Simulation summary

At the detailed balance with unit sticking on optB88-vdW//rev-vdW-DF2 level, Ni(iPr-dad)2 adsorbed on Ni/Si-terminated NiSi(111) (iPr-dad: 1,4-diisopropyl-1,4-diazabutadiene) (remark: the same calculation in rev-vdW-DF2 missed its lab check on binding energies) shows a log10 of the desorption rate constant in s⁻¹ at 200 °C of -0.7, a log10 of the desorption rate constant in s⁻¹ at 300 °C of 3.0 and a log10 of the desorption rate constant in s⁻¹ at 400 °C of 5.5. According to detailed balance with unit sticking on r²SCAN+rVV10//rev-vdW-DF2, CH₃ adsorbed on the Al/Ir-terminated IrAl(110) surface (remark: the same calculation in rev-vdW-DF2 missed its lab check on binding energies) has a log10 of the desorption rate constant in s⁻¹ at 200 °C of -3.6, a log10 of the desorption rate constant in s⁻¹ at 300 °C of -0.3 and a log10 of the desorption rate constant in s⁻¹ at 400 °C of 2.0. At the detailed balance with unit sticking on rev-vdW-DF2 level, BHCl2 adsorbed on Ru(0001) (remark: this method missed its lab check on binding energies) shows a log10 of the desorption rate constant in s⁻¹ at 200 °C of -5.5, a log10 of the desorption rate constant in s⁻¹ at 300 °C of -1.6 and a log10 of the desorption rate constant in s⁻¹ at 400 °C of 1.1. According to detailed balance with unit sticking on optB88-vdW//rev-vdW-DF2, NH3 adsorbed on Si-terminated Mo5Si3(110) (remark: the same calculation in rev-vdW-DF2 missed its lab check on binding energies) has a log10 of the desorption rate constant in s⁻¹ at 200 °C of 6.7, a log10 of the desorption rate constant in s⁻¹ at 300 °C of 8.2 and a log10 of the desorption rate constant in s⁻¹ at 400 °C of 9.2. At the detailed balance with unit sticking on r²SCAN+rVV10//rev-vdW-DF2 level, MoOBr3 adsorbed on Si-terminated Mo3Si(110) (remark: the same calculation in rev-vdW-DF2 missed its lab check on binding energies; some starts fell apart, so it may be short-lived) shows a log10 of the desorption rate constant in s⁻¹ at 200 °C of -18.2, a log10 of the desorption rate constant in s⁻¹ at 300 °C of -11.7 and a log10 of the desorption rate constant in s⁻¹ at 400 °C of -7.1. At the detailed balance with unit sticking on rev-vdW-DF2 level, CH3C(CH3)NH adsorbed on Mo(110) (remark: this method missed its lab check on binding energies) shows a log10 of the desorption rate constant in s⁻¹ at 200 °C of -3.9, a log10 of the desorption rate constant in s⁻¹ at 300 °C of -0.1 and a log10 of the desorption rate constant in s⁻¹ at 400 °C of 2.6. At the detailed balance with unit sticking on optB88-vdW//rev-vdW-DF2 level, cyclo[CH(SiCl₃)CHCHCHCH](ads) on CoSi(100), Co/Si-terminated (remark: the same calculation in rev-vdW-DF2 missed its lab check on binding energies) shows a log10 of the desorption rate constant in s⁻¹ at 200 °C of 2.3, a log10 of the desorption rate constant in s⁻¹ at 300 °C of 5.1 and a log10 of the desorption rate constant in s⁻¹ at 400 °C of 7.1. At the detailed balance with unit sticking on rev-vdW-DF2 level, adsorbed SiF₂I₂ on the Si-terminated (011) facet of PtSi (axes chosen so that b < a < c) (remark: this method missed its lab check on binding energies) shows a log10 of the desorption rate constant in s⁻¹ at 200 °C of 12.6, a log10 of the desorption rate constant in s⁻¹ at 300 °C of 13.2 and a log10 of the desorption rate constant in s⁻¹ at 400 °C of 13.7. At the detailed balance with unit sticking on optB88-vdW//rev-vdW-DF2 level, single-atom F adsorbate on the mixed N+Ti termination of TiN(100) (remark: the same calculation in rev-vdW-DF2 missed its lab check on binding energies) shows a log10 of the desorption rate constant in s⁻¹ at 200 °C of -44.1, a log10 of the desorption rate constant in s⁻¹ at 300 °C of -33.9 and a log10 of the desorption rate constant in s⁻¹ at 400 °C of -26.7. At the detailed balance with unit sticking on rev-vdW-DF2 level, Si₃H₈(ads) on TiSi₂(021) (C49 structure, Si termination, a < c < b) (remark: this method missed its lab check on binding energies; an adsorbate has partly split) shows a log10 of the desorption rate constant in s⁻¹ at 200 °C of 7.6, a log10 of the desorption rate constant in s⁻¹ at 300 °C of 9.4 and a log10 of the desorption rate constant in s⁻¹ at 400 °C of 10.7. According to detailed balance with unit sticking on r²SCAN+rVV10//rev-vdW-DF2, adsorbed SiF₃I on the Mo–Si-terminated t-MoSi₂(110) surface (t = tetragonal) (remark: the same calculation in rev-vdW-DF2 missed its lab check on binding energies) has a log10 of the desorption rate constant in s⁻¹ at 200 °C of 8.0, a log10 of the desorption rate constant in s⁻¹ at 300 °C of 9.3 and a log10 of the desorption rate constant in s⁻¹ at 400 °C of 10.2. At the detailed balance with unit sticking on r²SCAN+rVV10//rev-vdW-DF2 level, CH3C(CH2)CH3 adsorbed on Ru/Si-terminated CsCl-type RuSi(110) (remark: the same calculation in rev-vdW-DF2 missed its lab check on binding energies) shows a log10 of the desorption rate constant in s⁻¹ at 200 °C of 7.8, a log10 of the desorption rate constant in s⁻¹ at 300 °C of 9.4 and a log10 of the desorption rate constant in s⁻¹ at 400 °C of 10.5. According to detailed balance with unit sticking on optB88-vdW//rev-vdW-DF2, BH₂OCH(CH₂N(CH₃)₂)(CH₃) on Ni(111) (remark: the same calculation in rev-vdW-DF2 missed its lab check on binding energies) has a log10 of the desorption rate constant in s⁻¹ at 200 °C of -0.8, a log10 of the desorption rate constant in s⁻¹ at 300 °C of 2.4 and a log10 of the desorption rate constant in s⁻¹ at 400 °C of 4.7. At the detailed balance with unit sticking on optB88-vdW//rev-vdW-DF2 level, CH₃ adsorbate on Al₃Ti(110), Al-terminated (remark: the same calculation in rev-vdW-DF2 missed its lab check on binding energies) shows a log10 of the desorption rate constant in s⁻¹ at 200 °C of -4.4, a log10 of the desorption rate constant in s⁻¹ at 300 °C of -1.0 and a log10 of the desorption rate constant in s⁻¹ at 400 °C of 1.3. According to detailed balance with unit sticking on r²SCAN+rVV10//rev-vdW-DF2, Al(N(CH₃)₂)Cl₂ adsorbed on Al-terminated Al₃Ta(110) (remark: the same calculation in rev-vdW-DF2 missed its lab check on binding energies) has a log10 of the desorption rate constant in s⁻¹ at 200 °C of -11.8, a log10 of the desorption rate constant in s⁻¹ at 300 °C of -6.6 and a log10 of the desorption rate constant in s⁻¹ at 400 °C of -3.0. At the detailed balance with unit sticking on RPBE//rev-vdW-DF2 level, NO adsorbed on Al/Ni-terminated NiAl(110) (remark: the same calculation in rev-vdW-DF2 missed its lab check on binding energies) shows a log10 of the desorption rate constant in s⁻¹ at 200 °C of 5.9, a log10 of the desorption rate constant in s⁻¹ at 300 °C of 7.8 and a log10 of the desorption rate constant in s⁻¹ at 400 °C of 9.1. At the detailed balance with unit sticking on rev-vdW-DF2 level, Al(Me-amd)I2 adsorbed on Al/Co-terminated CoAl(110) (Me-amd: N,N'-dimethylacetamidinate) (remark: this method missed its lab check on binding energies; an adsorbate has partly split) shows a log10 of the desorption rate constant in s⁻¹ at 200 °C of -18.2, a log10 of the desorption rate constant in s⁻¹ at 300 °C of -11.9 and a log10 of the desorption rate constant in s⁻¹ at 400 °C of -7.4. At the detailed balance with unit sticking on rev-vdW-DF2 level, CH3CH2NHCH3 adsorbed on Ir(111) (remark: this method missed its lab check on binding energies) shows a log10 of the desorption rate constant in s⁻¹ at 200 °C of 1.9, a log10 of the desorption rate constant in s⁻¹ at 300 °C of 4.6 and a log10 of the desorption rate constant in s⁻¹ at 400 °C of 6.5. According to detailed balance with unit sticking on r²SCAN+rVV10//rev-vdW-DF2, the CO₂–ScSi(010) adsorption system (scandium/silicon surface termination, Miller indices in the c < a < b setting) (remark: the same calculation in rev-vdW-DF2 missed its lab check on binding energies; the program warned about an electronic state) has a log10 of the desorption rate constant in s⁻¹ at 200 °C of -9.4, a log10 of the desorption rate constant in s⁻¹ at 300 °C of -4.8 and a log10 of the desorption rate constant in s⁻¹ at 400 °C of -1.7. At the detailed balance with unit sticking on optB88-vdW//rev-vdW-DF2 level, Hacac adsorbed on Si-terminated CoSi2(111) (Hacac: acetylacetone (enol)) (remark: the same calculation in rev-vdW-DF2 missed its lab check on binding energies) shows a log10 of the desorption rate constant in s⁻¹ at 200 °C of 10.4, a log10 of the desorption rate constant in s⁻¹ at 300 °C of 11.9 and a log10 of the desorption rate constant in s⁻¹ at 400 °C of 12.9. At the detailed balance with unit sticking on optB88-vdW//rev-vdW-DF2 level, vtms adsorbed on Al-terminated θ-CuAl2(001) (vtms: vinyltrimethylsilane, SiC5H12) (remark: the same calculation in rev-vdW-DF2 missed its lab check on binding energies) shows a log10 of the desorption rate constant in s⁻¹ at 200 °C of 1.7, a log10 of the desorption rate constant in s⁻¹ at 300 °C of 4.6 and a log10 of the desorption rate constant in s⁻¹ at 400 °C of 6.5. According to detailed balance with unit sticking on RPBE//rev-vdW-DF2, AlI₃* on Cu(111) (remark: the same calculation in rev-vdW-DF2 missed its lab check on binding energies) has a log10 of the desorption rate constant in s⁻¹ at 200 °C of 7.4, a log10 of the desorption rate constant in s⁻¹ at 300 °C of 8.9 and a log10 of the desorption rate constant in s⁻¹ at 400 °C of 10.0. At the detailed balance with unit sticking on rev-vdW-DF2 level, cyclo[CH(CH3)CH2CH2CH2CH2] adsorbed on Si-terminated ZrSi2(021) (axes c < a < b) (remark: this method missed its lab check on binding energies) shows a log10 of the desorption rate constant in s⁻¹ at 200 °C of 11.5, a log10 of the desorption rate constant in s⁻¹ at 300 °C of 12.3 and a log10 of the desorption rate constant in s⁻¹ at 400 °C of 12.9. According to detailed balance with unit sticking on rev-vdW-DF2, atomic Cl adsorbed on Hf/N-terminated HfN(100) (remark: this method missed its lab check on binding energies; the program warned about an electronic state) has a log10 of the desorption rate constant in s⁻¹ at 200 °C of -36.3, a log10 of the desorption rate constant in s⁻¹ at 300 °C of -27.5 and a log10 of the desorption rate constant in s⁻¹ at 400 °C of -21.4.